Calculated properties

crystal  space group  case  method  remark  result
ReGe2  C2/m, monoclinic  r²SCAN geometry, b < c < a setting  HSE06  -  ρλ product (constant mean free path, from the direction-averaged conductivity) 53.5 ×10⁻¹⁶ Ω m²
gaseous Ba(OH)2  -  name: dihydroxobarium  binary-encounter-Bethe (BEB) theory on Hartree-Fock orbitals with an ωB97M-V threshold  not checked against measurements; too low, as an outer core shell is left out  total EI cross section (10 eV) 0.160 Å²; total EI cross section (12 eV) 0.889 Å²; total EI cross section (15 eV) 2.05 Å²; total EI cross section (20 eV) 3.88 Å²; total EI cross section (30 eV) 6.07 Å²; total EI cross section (50 eV) 7.82 Å²
a-InGaZnO (In:Ga:Zn = 3:1:2)  -  In atom (neighbours O at 2.03, 2.14, 2.15, 2.15 and 2.35 Å; nearest metal Zn at 3.01 Å; 2.36 Å from the defect) at an O vacancy (charge +2; the missing O was bonded to 3 In and 1 Zn; nearest metals In at 2.4 Å, In at 2.4 Å, In at 2.4 Å, Zn at 2.9 Å and In at 3.2 Å)  HSE06 on r²SCAN geometries  such values missed their lab check, which had only other elements; a learned potential made the glass  indium-115 quadrupolar coupling C_Q -341 MHz; quadrupolar asymmetry parameter ηQ 0.34
hydroxylated alpha-Al2O3 (0001) surface with 15.3 bridging OH groups per square nanometre  -  reaction O-H* + SiH2(NHtBu)2 → O-SiH2(NHtBu)* + tBuNH2 (first ligand exchange), 1.37 nm² supercell  r²SCAN+rVV10  not checked against measurements  adsorption energy before reaction (negative if bound) -1.09 eV; reaction energy ΔE, separated reactants → separated products -0.72 eV; reaction energy from separated reactants to separated products, best site found -1.05 eV; energy of reaction from isolated reactants to adsorbed products, before any product desorbs -1.33 eV; energy needed to release the adsorbed product into the gas phase 0.61 eV
Ba-substituted polar orthorhombic HfO2 with Ba on 3.12% of cation sites and 1.56% of the O sites vacant to compensate it  -  (001) thin film, in-plane biaxial strain -2%, one Hf31BaO63 quasirandom supercell, homogeneous ferroelectric switching along the Pbcm path in which O²⁻ penetrates the cation planes  LDA  the same calculation in r2SCAN+rVV10 missed its lab check; real films switch at far lower fields  ideal coercive field from the steepest point of the switching energy profile, forward 23.8 MV/cm; backward-switching intrinsic Ec, from the steepest gradient of the energy–polarization path 21.1 MV/cm
H-transfer step from adsorbed CH3C(O)O to the Rh(111) surface, CH3C(O)O* → CH2C(O)O* + H*  -  -  RPBE//rev-vdW-DF2  not checked against measurements  energy of reaction with all species adsorbed separately 0.80 eV
reaction RuH2(PF3)4(g) + SiH3N(CH3)2(g) → RuSi(s) + 4 PF3(g) + CH3NCH2(g) + 3 H2(g)  -  -  ωB97M(2) with measured sublimation enthalpies and rev-vdW-DF2's formation energy of the solid  the same calculation in ωB97M-V missed its lab check  ΔrH(298 K) 2.60 eV
free-standing ZrO2 slab (parent phase: monoclinic P21/c, orientation: (011), cation layers: 8)  -  pristine surface, (2×1) cell  r²SCAN+rVV10  not checked against measurements  interlayer spacing between cation layers 1 and 2 (numbered from the surface, averaged over both faces) 1.286 Å; interlayer spacing between cation layers 2 and 3 (numbered from the surface, averaged over both faces) 2.272 Å; interlayer spacing between cation layers 3 and 4 (numbered from the surface, averaged over both faces) 1.496 Å; interlayer spacing between cation layers 4 and 5 (numbered from the surface, averaged over both faces) 2.183 Å
ZnGaInO4  P2/m, monoclinic  missing zinc atom, Ga and Zn ordered in rows, charge +1, spin 1/2, about C1 symmetry, nucleus: Ga with 5 O at 1.86 to 2.07 Å, 2.88 Å from the atom with the most spin  r²SCAN on HSE06 geometries  the state is in doubt  CQ(⁶⁹Ga) 29.1 MHz; spin-up minus spin-down electron count in the atom's Voronoi cell -0.002 electrons
gaseous IrMeCl⁺  -  triplet, cation of: chloro(methyl)iridium  B2GP-PLYP-D3(BJ)//ωB97X-D3(BJ)  the singlet is spin-contaminated, so the true gap is probably about twice this  ΔE_elec(singlet − triplet) 0.25 eV
I⁻ formation from gaseous SiClI3 by electron-induced ion-pair dissociation, leaving SiClI2⁺  -  -  r²SCAN-D4//ωB97X-D3(BJ)  not checked against measurements  reaction threshold energy from thermochemistry at 0 K 7.24 eV
anatase TiO2:Pb (1 Pb replacing Ti, 1 O vacancy, 16-formula-unit cell)  -  stress-free Pm cell, most stable ordering found, in the frame of the ideal anatase cell with a ≤ b  r²SCAN+rVV10  not checked against measurements  a 3.774 Å; cell parameter along the b axis 3.786 Å; c-axis lattice constant 9.640 Å; unit-cell volume per formula unit (V/Z) 34.43 Å3; maximum deviation of the cell angles from 90° 1.0 degrees
surface reaction CH3C(C)C(CH)CH3_ads → CH3C(C)CCH3_ads + CH_ads over Ru(0001)  -  -  harmonic transition-state theory on optB88-vdW//rev-vdW-DF2  the same calculation in rev-vdW-DF2 missed its lab check on barriers  log10 of the forward rate constant in s⁻¹ at 200 °C 4.8; log10 of the forward rate constant in s⁻¹ at 300 °C 6.2; log10 of the forward rate constant in s⁻¹ at 400 °C 7.3; log₁₀(k_−1/s⁻¹), reverse step, per site with θ = 1 for each reacting adsorbate, T = 300 °C 5.8
B on Sn's site in free-standing monolayer 1T-SnS2  -  -  rev-vdW-DF2  a lower bound, as the guest's own compounds aren't counted; not checked against measurements  neutral defect formation energy under Sn-rich conditions, with μ_B referenced to α-B 1.85 eV; neutral defect formation energy under S-rich conditions, with μ_B referenced to α-B 0.74 eV
the gas-phase dissociation Mo(NtBu)H → MoH + NtBu  -  -  CCSD(T)//ωB97X-D3(BJ)  not checked against measurements; some of this molecule's thresholds have a large triples correction  bond dissociation energy (BDE) at 0 K 4.33 eV
the gas-phase dissociative electron attachment e⁻ + Sn(O)H → SnO⁻ + H  -  -  PBE0-D3(BJ)//ωB97X-D3(BJ)  not checked against measurements  reaction threshold energy from thermochemistry at 0 K 0.15 eV
bare C54 TiSi2(001) surface  -  reaction SiMe3(NMe2) → SiMe3* + NMe2* (with further changes of bonds; SiMe3(NMe2) = (dimethylamino)trimethylsilane), surface cell area 1.57 nm²  RPBE//r²SCAN+rVV10  r2SCAN+rVV10 missed its lab check on barriers; includes a rearrangement of the surface; the slab has a lower form  Ea from the adsorbed state 1.02 eV
gaseous indium trichloride (InCl3)  -  In atom (bonded to 3 Cl), molecule in vacuo  r²SCAN+rVV10  -  d(In–Cl) 2.30 Å
the Mo2N (fcc metal with ordered N in half of its octahedral holes)(001) / fcc Ir(111) junction  -  listed from the bottom up, matched at 6:17 surface cells, strained by up to 1.6%, each crystal's close-packed rows turned from the last one's by 4°  r²SCAN  this method missed its lab check; an idealized interface; it has moments that may be an artifact; a lower structure may exist  work of adhesion (WoA) at the bottom Mo2N/top Ir interface 3.73 J m⁻²
Mo  Im-3m, cubic  step edge parallel to [1-10] between (110) terraces, unreconstructed, monatomic height  LDA on rescaled PBEsol geometries  the same calculation in r2SCAN+rVV10 missed its lab check  step energy ratio β/β_[1-11] (per unit length) 1.11; step formation energy β per unit length extrapolated to infinite terrace width from 4.7–14.1 Å wide terraces 189.9 meV/Å
H-terminated Si(100)-(2×1), one H per surface dimer atom  -  reaction MoO2Br2 → MoOBr2(H)* + O* (in which its Mo-O bond parts, with what it took from the surface in brackets), 1.18 nm² periodic slab, gas held at 10 Pa  transition-state theory on rev-vdW-DF2//r²SCAN+rVV10  this method missed its lab check on sticking probabilities  log₁₀ of the net reaction rate per surface site (s⁻¹) at 150 °C, side reactions ignored -6.9; log₁₀ of the net reaction rate per surface site (s⁻¹) at 250 °C, side reactions ignored -5.8; log₁₀ of the net reaction rate per surface site (s⁻¹) at 350 °C, side reactions ignored -5.3; log₁₀ of the net reaction rate per surface site (s⁻¹) at 450 °C, side reactions ignored -6.0
180° ferroelectric domain wall lying in the (31-40) plane of wurtzite BN  -  IDB* with kinks 3.5 u.c. apart, migration step = shift of the existing kinks, -2% biaxial strain ⊥ c  r²SCAN  not checked against measurements  domain wall formation energy (DWE) 974.7 mJ/m²; barrier to domain-wall propagation by one step, whole wall moving together 484.3 mJ/m²; change in polarization across the domain wall 439.2 μC cm⁻²
methylated amorphous SiO2 with 2.8 Si-CH3/nm² and 1.4 OH/nm² (model of SiOCH)  -  full inhibitor layer of CF3COOH (bound by CF3COOH + OH* → C2O2F3* + H2O), supercell area 1.45 nm², surface density 0.7 molecules per nm²  r²SCAN+rVV10  another form might fill its gaps; one patch of a glass that a learned potential made; the slab may have a lower form; this layer may not form  slab E_HOMO (vacuum level = 0) -7.91 eV; conduction-band edge of the slab with respect to the vacuum level -2.34 eV
gas-phase reaction Al(N(CH3)2)2(CH3O) → AlH(N(CH3)2)2 + HCHO  -  -  ωB97M(2)//PBE0-D3(BJ)  the same calculation in ωB97M-V missed its lab check on main-group barriers  transition-state enthalpy relative to reactants at 298 K, one step 207.6 kJ mol⁻¹
beta-Si3N4  P63/m  C on N's site next to C on Si's site, charge 0, spin 1/2, on the N site with 3 Si at a mean 1.73 Å, about Cs symmetry, nucleus: Si with 3 N at 1.73 to 1.75 Å and 1 C at 1.86 Å, 1.86 Å from the atom with the most spin  r²SCAN on HSE06 geometries  the isotropic part lacks core polarization  Fermi-contact hyperfine coupling a for silicon-29 43.2 MHz; anisotropic part b of the silicon-29 hyperfine interaction (where A∥ = a + 2b) -1.52 MHz
(0001) face of 4H-SiC with one fluorine atom bonded to every surface silicon atom  -  etch step (*C)3SiF + H(g) → (*C)2SiHF + *C• (H• breaking the Si-C back bond, from the Si side), cell area 0.98 nm²  r²SCAN+rVV10  on the hexagonally stacked one of this polytype's two terraces; so low a frequency is only rough  lower bound on the imaginary frequency of the transition state 176 cm⁻¹
a-InGaZnO (In:Ga:Zn = 2:1:1)  -  O atom (bonded to 2 In and 2 Zn; 3.90 Å from the defect) at an O vacancy holding two H (charge 0; as two H on metals; the missing O was bonded to 1 In, 1 Ga and 1 Zn; nearest metals Zn at 1.5 Å, Ga at 2.0 Å, In at 2.2 Å, Ga at 2.8 Å and Zn at 3.7 Å)  LAK on r²SCAN geometries  such values missed their lab check; a learned potential made the glass; the sign means little, as η is near 1  C_Q(¹⁷O) -1.81 MHz
Ir(111)-(2×2)-O (θ = 1/4, fcc sites)  -  Cl atom (bonded to Mo, and to Ir of the surface; one of 2 alike) of intact adsorbed MoO2Cl2, adsorption density 0.98 nm⁻²  RPBE ΔSCF on r²SCAN+rVV10 geometries  its lab check passed, but had no case like this; a bond of the surface opens  binding energy Eb of the chlorine 2p3/2 level with respect to the Fermi energy after calibration to one experimental line 198.38 eV
solute C at the coherent Rh(111)/Ru(0001) heterointerface  -  solute coverage 1 atom per 0.75 nm², 1:1 coincidence cell, 0° rotation, Ru strained -0.6% and -0.6%  r²SCAN  not checked against measurements; an idealized interface, with no sites tried inside the Ru; the host has moments that may be an artifact; the conductor would break within itself first  free-surface segregation energy from an interstitial site in bulk Rh (negative if bound) (solute on the Ru fracture surface) -0.97 eV
polar orthorhombic (Pca21) ZrO2 with Gd on 6.25% of the cation sites and compensating vacancies on 1.56% of the O sites  -  stress-free, one quasi-random Zr30Gd2O63 cell, single domain, axis 1 the long one and 3 along the polarization as counted from fluorite  PBEsol  not checked against measurements  elastic stiffness coefficient c44 (Voigt notation) 71 GPa; elastic stiffness coefficient c55 (Voigt notation) 72 GPa; elastic stiffness coefficient c66 (Voigt notation) 105 GPa
amorphous HfO2 with 6.7 OH per nm²  -  reaction C6H13S* + H* → HexSH at a full inhibitor layer of hexanethiol (bound by HexSH + OH* → C6H13S* + H2O; 4.2 per nm²), 1.19 nm² cell  transition-state theory on optB88-vdW//r²SCAN+rVV10  r2SCAN+rVV10 missed its lab check on layers' densities and losses; one patch of a glass that a learned potential made  activation energy of the forward reaction from the local Arrhenius slope at 250 °C 0.26 eV; log10(kf/s⁻¹) at 250 °C 10.4; log10 of the rate constant of the reverse reaction in s⁻¹ at 250 °C 10.9; activation energy from the local Arrhenius slope for gaseous product desorption at 250 °C 1.21 eV; decadic logarithm of the rate constant for release of the gaseous product from the surface in s⁻¹ at 250 °C 7.1
SiCl adsorbate on NbSi2(10-12), Si-terminated  -  -  optB88-vdW//rev-vdW-DF2  the same calculation in rev-vdW-DF2 missed its lab check  ΔEf (vs. SiH4(g), HCl(g), H2(g)) -1.56 eV